Relaxed structures from a DFT study of these cases:
- a Si vacancy with added 2 H near the interface of pseudomorphic Si0.5Ge0.5 on Si(001)
- a Si vacancy near the interface of pseudomorphic Si0.5Ge0.5 on Si(001)

They can include metastable forms and reference structures, such as a clean host or a free molecule. Learned potentials proposed many of the starting structures, and made any amorphous part.

A periodic cell (Ge60H2Si179, charge -2), relaxed in r2SCAN:
241
Lattice="12.174 0 0 0 12.174 0 0 0 33.1968" pbc="T T T"
Ge 7.915 0.599 0.701
Si 11.595 1.822 0.686
Si 3.049 3.028 0.74
Si 6.68 4.27 0.685
Ge 10.35 5.476 0.678
Ge 1.838 6.676 0.727
Si 5.47 7.97 0.7
Ge 9.122 9.167 0.713
Ge 0.633 10.314 0.713
Si 4.272 11.577 0.736
Ge 0.029 0.025 2.123
Si 3.657 1.212 2.121
Ge 7.256 2.456 2.12
Ge 11 3.632 2.111
Si 2.418 4.822 2.123
Ge 6.079 6.113 2.064
Ge 9.79 7.321 2.14
Si 1.231 8.5 2.138
Si 4.896 9.767 2.108
Si 8.484 10.966 2.137
Si 1.868 0.618 3.525
Si 5.448 1.795 3.526
Ge 9.132 3.045 3.533
Si 0.63 4.262 3.531
Ge 4.233 5.48 3.51
Ge 7.903 6.733 3.537
Si 11.639 7.882 3.53
Ge 3.06 9.153 3.521
Si 6.686 10.366 3.521
Ge 10.322 11.56 3.519
Si 6.082 0.001 4.91
Si 0.026 6.068 4.9
Si 3.65 7.309 4.912
Si 7.288 8.566 4.907
Ge 10.994 9.703 4.916
Si 2.469 11.009 4.915
Ge 9.727 1.214 5.001
Ge 1.226 2.431 4.952
Ge 4.865 3.623 4.951
Ge 8.5 4.875 4.974
Si 7.851 0.619 6.337
Ge 1.847 6.664 6.322
Ge 5.476 7.907 6.3
Ge 9.123 9.092 6.333
Ge 0.647 10.422 6.34
Si 4.269 11.6 6.288
Si 11.578 1.818 6.383
Si 3.039 3.059 6.372
Si 6.688 4.222 6.362
Ge 10.396 5.479 6.359
Si 7.264 2.417 7.725
Si 10.992 3.626 7.736
Ge 1.206 8.527 7.744
Ge 4.854 9.781 7.711
Ge 8.55 10.99 7.733
Si 0.008 0.039 7.791
Ge 3.659 1.218 7.753
Si 2.465 4.851 7.756
Ge 6.085 6.054 7.761
Si 9.722 7.281 7.768
Ge 9.129 3.018 9.088
Si 7.923 6.695 9.133
Si 10.381 11.551 9.149
Si 1.821 0.619 9.166
Si 5.486 1.865 9.154
Ge 0.631 4.239 9.166
Si 4.249 5.443 9.158
Ge 11.53 7.907 9.187
Ge 3.037 9.154 9.189
Ge 6.701 10.369 9.161
Si 4.838 3.641 10.545
Ge 8.517 4.872 10.526
Si 2.404 11 10.546
Ge 6.108 0.063 10.586
Ge 9.735 1.184 10.559
Si 1.264 2.411 10.579
Si 0.037 6.08 10.566
Ge 3.665 7.262 10.587
Ge 7.315 8.498 10.575
Si 10.916 9.755 10.561
Ge 10.376 5.497 11.949
Ge 0.585 10.367 11.944
Si 7.935 0.618 12.02
Ge 11.6 1.807 11.977
Si 3.055 3.038 11.962
Ge 6.671 4.221 11.966
Si 1.825 6.637 11.97
Si 5.492 7.885 11.978
Si 9.127 9.185 11.968
Ge 4.216 11.601 11.963
Ge 1.217 8.482 13.343
Si 3.656 1.255 13.369
Si 7.336 2.423 13.389
Ge 10.954 3.657 13.413
Si 2.429 4.836 13.359
Ge 6.064 6.08 13.42
Ge 9.695 7.342 13.372
Ge 4.891 9.726 13.352
Si 8.558 10.98 13.37
Si 12.146 12.153 13.394
Ge 1.819 0.619 14.74
Ge 5.495 1.818 14.797
Si 9.106 3.057 14.789
Si 0.634 4.27 14.765
Si 4.21 5.431 14.782
Si 7.911 6.674 14.804
Ge 11.543 7.955 14.811
Ge 3.058 9.079 14.796
Ge 6.735 10.375 14.787
Si 10.35 11.561 14.777
Si 6.117 0.001 16.228
Ge 9.691 1.21 16.187
Ge 1.213 2.462 16.2
Si 4.874 3.667 16.186
Si 8.516 4.863 16.169
Ge 0 6.066 16.194
Si 3.639 7.224 16.171
Ge 7.334 8.501 16.218
Si 10.917 9.777 16.206
Ge 2.426 10.959 16.201
Si 5.437 7.852 17.526
Si 11.544 1.82 17.578
Si 3.078 3.054 17.574
Si 6.703 4.259 17.553
Si 10.315 5.462 17.569
Si 1.837 6.696 17.581
Si 9.14 9.198 17.63
Si 0.564 10.358 17.574
Si 4.28 11.577 17.559
Si 7.922 0.494 17.653
Si 4.761 9.673 18.835
Si 3.675 1.224 18.934
Si 7.315 2.412 18.903
Si 10.94 3.646 18.931
Si 2.446 4.872 18.938
Si 6.107 6.085 18.934
Si 9.718 7.305 18.915
Si 1.178 8.52 18.924
Si 12.151 0.004 18.951
Si 8.348 10.843 19.112
H 5.964 9.931 19.664
Si 10.29 11.537 20.248
Si 1.828 0.621 20.272
Si 5.481 1.891 20.289
Si 9.12 3.037 20.293
Si 0.603 4.265 20.28
Si 4.265 5.512 20.29
Si 7.902 6.756 20.32
Si 11.537 7.906 20.284
Si 3 9.13 20.275
H 6.545 11.22 20.812
Si 7.31 8.704 21.498
Si 9.74 1.197 21.63
Si 1.219 2.442 21.64
Si 8.519 4.891 21.618
Si 0.008 6.094 21.645
Si 10.941 9.747 21.64
Si 2.436 10.972 21.636
Si 6.066 0.128 21.71
Si 4.87 3.698 21.652
Si 3.68 7.341 21.651
Si 5.578 7.952 22.926
Si 7.928 0.641 23.032
Si 11.56 1.828 22.992
Si 3.045 3.059 23.001
Si 6.708 4.291 23.007
Si 10.344 5.491 22.996
Si 1.845 6.71 22.996
Si 9.095 9.104 22.962
Si 0.605 10.349 22.988
Si 4.255 11.581 23.009
Si 6.079 6.129 24.34
Si 4.892 9.73 24.327
Si 8.529 10.944 24.338
Si 0.001 0.003 24.355
Si 3.645 1.23 24.365
Si 7.319 2.466 24.377
Si 10.959 3.663 24.353
Si 2.443 4.884 24.364
Si 9.752 7.327 24.357
Si 1.224 8.531 24.358
Si 1.822 0.622 25.722
Si 5.483 1.838 25.718
Si 9.143 3.063 25.734
Si 0.611 4.274 25.717
Si 4.276 5.485 25.72
Si 7.918 6.706 25.705
Si 11.575 7.915 25.726
Si 3.065 9.136 25.698
Si 6.701 10.356 25.704
Si 10.344 11.565 25.711
Si 6.092 0.005 27.07
Si 9.747 1.22 27.08
Si 1.218 2.449 27.081
Si 4.873 3.657 27.085
Si 8.527 4.89 27.083
Si 0.014 6.098 27.089
Si 3.656 7.311 27.072
Si 7.31 8.53 27.071
Si 10.964 9.746 27.079
Si 2.447 10.961 27.065
Si 7.914 0.614 28.436
Si 11.572 1.834 28.443
Si 3.05 3.048 28.442
Si 6.703 4.264 28.444
Si 10.355 5.49 28.445
Si 1.841 6.704 28.447
Si 5.484 7.914 28.43
Si 9.132 9.14 28.438
Si 0.622 10.357 28.43
Si 4.266 11.572 28.433
Si 0.021 0.007 29.8
Si 3.653 1.22 29.801
Si 7.306 2.434 29.807
Si 10.963 3.659 29.805
Si 2.451 4.878 29.806
Si 6.087 6.09 29.799
Si 9.737 7.314 29.803
Si 1.226 8.537 29.8
Si 4.874 9.74 29.787
Si 8.525 10.967 29.802
Si 1.842 0.608 31.179
Si 5.471 1.832 31.169
Si 9.136 3.042 31.163
Si 0.627 4.26 31.161
Si 4.271 5.483 31.178
Si 7.906 6.701 31.163
Si 11.568 7.926 31.152
Si 3.056 9.138 31.161
Si 6.69 10.354 31.155
Si 10.363 11.577 31.152
Si 9.774 1.225 32.524
Si 1.242 2.439 32.538
Si 4.855 3.651 32.546
Si 8.491 4.86 32.512
Si 0.012 6.096 32.492
Si 3.675 7.323 32.528
Si 7.284 8.528 32.519
Si 10.962 9.752 32.505
Si 2.477 10.96 32.537
Si 6.062 12.169 32.52

A periodic cell (Ge60H2Si179, charge -2), relaxed in r2SCAN:
241
Lattice="12.174 0 0 0 12.174 0 0 0 33.1968" pbc="T T T"
Ge 7.909 0.6 0.697
Si 11.59 1.823 0.682
Si 3.045 3.028 0.737
Si 6.676 4.27 0.681
Ge 10.346 5.477 0.673
Ge 1.835 6.677 0.723
Si 5.466 7.97 0.695
Ge 9.117 9.168 0.708
Ge 0.628 10.316 0.707
Si 4.269 11.577 0.732
Ge 0.027 0.026 2.118
Si 3.654 1.213 2.118
Ge 7.252 2.457 2.115
Ge 10.997 3.633 2.106
Si 2.415 4.822 2.118
Ge 6.075 6.115 2.059
Ge 9.786 7.322 2.135
Si 1.228 8.502 2.131
Si 4.894 9.768 2.103
Si 8.481 10.966 2.132
Si 1.865 0.619 3.521
Si 5.446 1.797 3.523
Ge 9.128 3.046 3.527
Si 0.627 4.263 3.526
Ge 4.23 5.481 3.506
Ge 7.9 6.735 3.532
Si 11.636 7.884 3.525
Ge 3.058 9.154 3.515
Si 6.683 10.368 3.517
Ge 10.319 11.562 3.513
Si 6.081 0.003 4.905
Ge 1.224 2.433 4.947
Ge 4.863 3.625 4.947
Si 0.024 6.07 4.894
Si 3.648 7.311 4.907
Si 7.287 8.568 4.902
Ge 10.992 9.706 4.911
Si 2.467 11.009 4.91
Ge 9.725 1.216 4.996
Ge 8.497 4.877 4.968
Si 7.85 0.621 6.332
Ge 1.845 6.666 6.316
Ge 5.475 7.909 6.295
Ge 9.122 9.095 6.328
Ge 0.645 10.423 6.336
Si 4.268 11.601 6.283
Si 11.576 1.82 6.379
Si 3.037 3.061 6.368
Si 6.687 4.224 6.357
Ge 10.394 5.482 6.352
Ge 3.658 1.22 7.747
Si 7.263 2.419 7.721
Si 10.991 3.631 7.729
Ge 1.206 8.53 7.74
Ge 4.854 9.783 7.706
Ge 8.55 10.993 7.728
Si 0.007 0.042 7.786
Si 2.464 4.854 7.751
Ge 6.085 6.056 7.756
Si 9.721 7.284 7.761
Si 5.485 1.868 9.15
Ge 9.129 3.021 9.082
Si 7.923 6.698 9.128
Si 10.381 11.554 9.145
Si 1.82 0.622 9.161
Ge 0.629 4.244 9.16
Si 4.249 5.446 9.152
Ge 11.529 7.91 9.181
Ge 3.037 9.157 9.183
Ge 6.701 10.373 9.156
Si 4.836 3.644 10.54
Ge 8.518 4.875 10.522
Si 2.406 11.004 10.54
Ge 6.108 0.067 10.581
Ge 9.737 1.189 10.555
Si 1.264 2.417 10.57
Si 0.038 6.085 10.562
Ge 3.667 7.266 10.581
Ge 7.316 8.501 10.569
Si 10.918 9.759 10.556
Ge 10.376 5.502 11.945
Ge 0.588 10.37 11.937
Si 7.936 0.625 12.012
Ge 11.604 1.812 11.972
Si 3.051 3.044 11.956
Ge 6.67 4.225 11.959
Si 1.828 6.64 11.965
Si 5.494 7.887 11.973
Si 9.128 9.187 11.962
Ge 4.218 11.607 11.959
Ge 1.226 8.487 13.336
Ge 4.89 9.729 13.346
Si 3.652 1.263 13.361
Si 7.334 2.428 13.384
Ge 10.965 3.667 13.407
Si 2.43 4.841 13.357
Ge 6.061 6.081 13.416
Ge 9.692 7.345 13.371
Si 8.561 10.985 13.359
Si 12.16 12.159 13.387
Ge 1.828 0.621 14.746
Ge 5.485 1.835 14.789
Si 9.107 3.082 14.772
Si 0.639 4.277 14.77
Si 4.21 5.434 14.781
Si 7.907 6.67 14.801
Ge 11.553 7.947 14.798
Ge 3.063 9.082 14.796
Ge 6.738 10.382 14.774
Si 10.359 11.565 14.758
Ge 9.739 1.243 16.145
Si 6.097 0.006 16.204
Ge 1.234 2.472 16.203
Si 4.873 3.677 16.193
Si 8.509 4.867 16.181
Ge 0 6.07 16.203
Si 3.638 7.226 16.17
Ge 7.307 8.499 16.203
Si 10.951 9.783 16.179
Ge 2.451 10.962 16.207
Si 7.913 0.637 17.55
Si 5.425 7.855 17.537
Si 11.564 1.84 17.58
Si 3.092 3.053 17.592
Si 6.694 4.273 17.57
Si 10.309 5.468 17.579
Si 1.84 6.696 17.587
Si 9.169 9.135 17.564
Si 0.583 10.359 17.573
Si 4.296 11.581 17.587
Si 0.026 0.022 18.938
Si 7.284 2.435 18.94
Si 10.94 3.654 18.94
Si 2.451 4.874 18.946
Si 6.099 6.098 18.949
Si 9.704 7.3 18.946
Si 1.182 8.521 18.93
Si 4.769 9.671 18.86
Si 8.625 11.008 18.86
Si 3.71 1.234 18.961
H 5.926 9.845 19.781
H 7.503 10.702 19.78
Si 1.857 0.621 20.284
Si 9.119 3.04 20.296
Si 0.607 4.265 20.286
Si 4.269 5.493 20.306
Si 11.54 7.908 20.287
Si 2.995 9.134 20.288
Si 10.384 11.585 20.293
Si 5.523 1.762 20.371
Si 7.873 6.789 20.353
Si 6.158 11.964 21.527
Si 1.218 2.439 21.646
Si 4.882 3.649 21.634
Si 8.507 4.897 21.619
Si 0.001 6.092 21.649
Si 7.242 8.735 21.553
Si 9.71 1.21 21.659
Si 3.672 7.331 21.653
Si 10.934 9.736 21.654
Si 2.457 10.976 21.659
Si 7.84 0.588 22.965
Si 11.553 1.83 22.997
Si 3.053 3.048 23
Si 6.699 4.272 23.003
Si 10.334 5.488 22.996
Si 1.838 6.707 22.999
Si 5.541 7.943 22.967
Si 9.073 9.114 22.974
Si 0.607 10.355 22.992
Si 4.329 11.599 22.963
Si 3.651 1.205 24.347
Si 7.316 2.427 24.342
Si 6.076 6.11 24.344
Si 4.871 9.75 24.331
Si 8.519 10.963 24.335
Si 12.169 0.005 24.361
Si 10.952 3.663 24.357
Si 2.439 4.875 24.359
Si 9.744 7.328 24.353
Si 1.218 8.531 24.361
Si 1.825 0.622 25.714
Si 5.48 1.832 25.701
Si 9.124 3.052 25.717
Si 0.608 4.272 25.716
Si 4.268 5.48 25.718
Si 7.914 6.703 25.705
Si 11.568 7.915 25.722
Si 3.056 9.142 25.704
Si 6.695 10.352 25.699
Si 10.334 11.569 25.71
Si 6.086 0.003 27.062
Si 9.74 1.224 27.077
Si 1.213 2.444 27.078
Si 4.872 3.648 27.074
Si 8.523 4.881 27.075
Si 0.007 6.097 27.086
Si 3.65 7.311 27.068
Si 7.304 8.529 27.067
Si 10.956 9.748 27.075
Si 2.435 10.964 27.066
Si 7.907 0.614 28.431
Si 11.565 1.835 28.44
Si 3.046 3.047 28.436
Si 6.697 4.262 28.436
Si 10.348 5.487 28.44
Si 1.835 6.703 28.443
Si 5.479 7.912 28.426
Si 9.126 9.138 28.435
Si 0.613 10.358 28.43
Si 4.261 11.572 28.427
Si 0.013 0.009 29.798
Si 3.649 1.22 29.795
Si 7.3 2.434 29.802
Si 10.958 3.659 29.802
Si 2.446 4.877 29.801
Si 6.081 6.087 29.793
Si 9.733 7.312 29.798
Si 1.22 8.537 29.796
Si 4.87 9.74 29.782
Si 8.519 10.967 29.797
Si 11.563 7.925 31.148
Si 6.685 10.353 31.15
Si 10.356 11.578 31.148
Si 1.837 0.609 31.173
Si 5.466 1.832 31.164
Si 9.13 3.042 31.159
Si 0.622 4.26 31.157
Si 4.266 5.483 31.173
Si 7.901 6.7 31.157
Si 3.052 9.139 31.156
Si 9.768 1.226 32.52
Si 1.237 2.44 32.534
Si 4.85 3.651 32.541
Si 8.486 4.86 32.507
Si 0.009 6.096 32.489
Si 3.671 7.323 32.523
Si 7.28 8.528 32.513
Si 10.957 9.753 32.501
Si 2.474 10.961 32.531
Si 6.057 12.169 32.514

A periodic cell (Ge60H2Si179, charge -1, net moment 1 μB), relaxed in r2SCAN:
241
Lattice="12.174 0 0 0 12.174 0 0 0 33.1968" pbc="T T T"
Ge 7.906 0.597 0.701
Si 11.587 1.819 0.687
Si 3.043 3.025 0.741
Si 6.672 4.267 0.683
Ge 10.343 5.472 0.678
Ge 1.833 6.673 0.727
Si 5.465 7.966 0.699
Ge 9.115 9.163 0.711
Ge 0.626 10.312 0.711
Si 4.266 11.574 0.735
Ge 0.023 0.022 2.121
Si 3.651 1.209 2.121
Ge 7.248 2.454 2.118
Ge 10.994 3.63 2.109
Si 2.412 4.819 2.121
Ge 6.073 6.111 2.063
Ge 9.783 7.318 2.138
Si 1.226 8.499 2.134
Si 4.891 9.764 2.105
Si 8.478 10.963 2.134
Si 1.861 0.616 3.522
Si 5.443 1.793 3.525
Ge 9.125 3.043 3.528
Si 0.624 4.26 3.528
Ge 4.228 5.478 3.507
Ge 7.898 6.73 3.534
Si 11.633 7.881 3.525
Ge 3.055 9.151 3.516
Si 6.68 10.364 3.518
Ge 10.316 11.557 3.515
Si 6.078 -0.001 4.906
Ge 1.221 2.429 4.948
Ge 4.86 3.621 4.948
Si 0.022 6.067 4.895
Si 3.646 7.307 4.907
Si 7.284 8.564 4.902
Ge 10.99 9.702 4.912
Si 2.465 11.005 4.91
Ge 9.722 1.212 4.996
Ge 8.495 4.873 4.969
Si 7.847 0.617 6.332
Ge 1.843 6.663 6.316
Ge 5.473 7.905 6.295
Ge 9.119 9.091 6.327
Ge 0.643 10.419 6.336
Si 4.264 11.598 6.282
Si 11.573 1.816 6.377
Si 3.035 3.057 6.367
Si 6.684 4.221 6.356
Ge 10.391 5.479 6.351
Ge 3.656 1.217 7.746
Si 7.26 2.416 7.719
Si 10.988 3.627 7.727
Si 2.462 4.851 7.748
Ge 1.204 8.526 7.738
Ge 4.852 9.779 7.704
Ge 8.546 10.989 7.726
Si 0.004 0.038 7.784
Ge 6.083 6.052 7.754
Si 9.718 7.28 7.759
Si 5.482 1.865 9.147
Ge 9.126 3.018 9.078
Si 4.247 5.443 9.149
Si 7.921 6.693 9.125
Si 10.377 11.55 9.141
Si 1.817 0.619 9.157
Ge 0.627 4.24 9.155
Ge 11.526 7.906 9.177
Ge 3.036 9.153 9.18
Ge 6.698 10.369 9.153
Ge 9.733 1.185 10.549
Si 4.834 3.641 10.536
Ge 8.515 4.871 10.519
Si 2.404 11 10.535
Ge 6.106 0.063 10.577
Si 1.262 2.414 10.566
Si 0.035 6.08 10.556
Ge 3.665 7.262 10.576
Ge 7.314 8.497 10.565
Si 10.914 9.754 10.551
Ge 10.374 5.497 11.941
Ge 0.586 10.366 11.929
Si 7.933 0.622 12.007
Ge 11.599 1.812 11.963
Si 3.049 3.042 11.952
Ge 6.667 4.221 11.954
Si 1.825 6.633 11.957
Si 5.492 7.882 11.967
Si 9.125 9.182 11.957
Ge 4.214 11.604 11.953
Ge 1.222 8.481 13.322
Ge 4.886 9.725 13.336
Si 3.65 1.261 13.356
Si 7.332 2.425 13.378
Ge 10.964 3.662 13.403
Si 2.427 4.838 13.354
Ge 6.058 6.076 13.411
Ge 9.69 7.339 13.365
Si 8.559 10.981 13.352
Si 12.157 12.158 13.373
Ge 1.819 0.622 14.733
Si 10.36 11.562 14.746
Ge 5.484 1.833 14.783
Si 9.105 3.078 14.767
Si 0.637 4.273 14.767
Si 4.207 5.431 14.776
Si 7.905 6.663 14.795
Ge 11.554 7.94 14.787
Ge 3.058 9.075 14.781
Ge 6.734 10.378 14.763
Ge 9.742 1.238 16.135
Si 6.093 0 16.194
Ge 1.232 2.467 16.2
Si 4.871 3.674 16.189
Si 8.508 4.862 16.178
Ge 12.171 6.067 16.199
Si 3.631 7.224 16.162
Ge 7.307 8.497 16.191
Si 10.958 9.781 16.16
Ge 2.435 10.955 16.181
Si 7.913 0.633 17.535
Si 5.424 7.851 17.523
Si 9.178 9.134 17.539
Si 11.561 1.839 17.576
Si 3.093 3.045 17.59
Si 6.691 4.269 17.567
Si 10.305 5.468 17.576
Si 1.838 6.689 17.582
Si 0.582 10.354 17.564
Si 4.275 11.573 17.555
Si 4.739 9.665 18.83
Si 8.648 11.007 18.838
Si 0.03 0.02 18.929
Si 3.706 1.211 18.948
Si 7.293 2.426 18.932
Si 10.938 3.655 18.937
Si 2.449 4.865 18.942
Si 6.088 6.098 18.942
Si 9.705 7.312 18.934
Si 1.176 8.514 18.922
H 5.885 9.945 19.724
H 7.536 10.634 19.738
Si 1.859 0.611 20.282
Si 5.542 1.696 20.346
Si 9.109 3.068 20.295
Si 0.606 4.261 20.285
Si 4.275 5.455 20.304
Si 7.854 6.841 20.329
Si 11.536 7.909 20.286
Si 2.991 9.111 20.283
Si 10.388 11.598 20.287
Si 1.22 2.431 21.643
Si 4.896 3.596 21.633
Si 8.493 4.936 21.621
Si 12.17 6.09 21.647
Si 3.665 7.301 21.649
Si 7.224 8.757 21.635
Si 10.938 9.746 21.648
Si 6.169 11.938 21.628
Si 9.716 1.229 21.654
Si 2.45 10.956 21.654
Si 7.883 0.589 23
Si 11.557 1.829 23
Si 3.054 3.035 22.999
Si 6.697 4.267 23
Si 10.332 5.491 22.997
Si 1.831 6.698 23.002
Si 5.5 7.937 22.997
Si 9.094 9.139 22.998
Si 0.605 10.351 22.998
Si 4.298 11.565 22.995
Si 12.169 0.003 24.365
Si 3.652 1.204 24.357
Si 7.314 2.433 24.353
Si 10.95 3.661 24.357
Si 2.439 4.866 24.357
Si 6.076 6.096 24.354
Si 9.737 7.322 24.358
Si 1.214 8.525 24.364
Si 4.853 9.736 24.371
Si 8.535 10.966 24.376
Si 1.824 0.616 25.721
Si 5.48 1.828 25.71
Si 9.13 3.046 25.724
Si 0.606 4.267 25.716
Si 4.261 5.476 25.722
Si 7.91 6.698 25.714
Si 11.562 7.915 25.725
Si 3.036 9.132 25.73
Si 6.693 10.348 25.716
Si 10.35 11.57 25.736
Si 6.085 0.001 27.075
Si 9.742 1.224 27.091
Si 1.213 2.442 27.081
Si 4.87 3.647 27.079
Si 8.522 4.874 27.081
Si 0.002 6.091 27.086
Si 3.645 7.301 27.081
Si 7.301 8.522 27.078
Si 10.958 9.742 27.091
Si 2.428 10.962 27.081
Si 7.907 0.61 28.441
Si 11.568 1.834 28.449
Si 3.043 3.046 28.441
Si 6.695 4.257 28.442
Si 10.347 5.481 28.445
Si 1.826 6.698 28.45
Si 5.474 7.907 28.435
Si 9.124 9.132 28.444
Si 0.611 10.354 28.447
Si 4.259 11.569 28.436
Si 0.009 0.007 29.808
Si 3.648 1.218 29.801
Si 7.298 2.43 29.809
Si 10.958 3.656 29.81
Si 2.44 4.872 29.806
Si 6.08 6.082 29.8
Si 9.731 7.305 29.804
Si 1.219 8.531 29.806
Si 4.867 9.736 29.789
Si 8.517 10.963 29.805
Si 1.836 0.607 31.178
Si 5.464 1.829 31.17
Si 9.129 3.039 31.164
Si 0.619 4.256 31.165
Si 4.261 5.479 31.177
Si 7.899 6.696 31.163
Si 11.561 7.92 31.154
Si 3.051 9.134 31.163
Si 6.683 10.349 31.155
Si 10.353 11.574 31.156
Si 9.764 1.222 32.526
Si 1.235 2.435 32.541
Si 4.846 3.648 32.545
Si 8.485 4.856 32.512
Si 0.006 6.092 32.495
Si 3.669 7.319 32.529
Si 7.278 8.524 32.517
Si 10.955 9.748 32.506
Si 2.472 10.958 32.536
Si 6.055 12.165 32.519
